When the initial uptake of tricarbonyl(trimethylenemethane)ruthenium after the inhibitor trimethoxy(propyl)silane (100 Pa; a layer with a one-molecule gap in each cell wherever it stays) on bare Ru(0001) versus amorphous HfO2 with 6.7 OH per nm² (precursor at 10 Pa) is calculated with transition-state theory on optB88-vdW//r²SCAN+rVV10 (no better than guessing on published processes) (remark: r2SCAN+rVV10 missed its lab check on sticking probabilities; first steps on ideal surfaces, not a film's selectivity; one patch of a glass that a learned potential made; this approach missed its lab check on selectivity; uptake on Ru(0001) may be too high), the lg of the substrate-to-substrate uptake rate ratio, Ru(0001) divided by HfO2, T = 150 °C is 11.7.